| Compound | Symmetry | System | Method | Share of the bulk's bonds lost in the ideal cut (bonds of up to 3.27 Å) [%] | Share of undercoordinated atoms in the ideal cut [%] |
|---|---|---|---|---|---|
| ZrSi2 | Cmcm | free-standing 1.32 nm diameter [001] nanowire, 30 atoms per repeat, as Zr10Si20 | r2SCAN | 18 | 67 |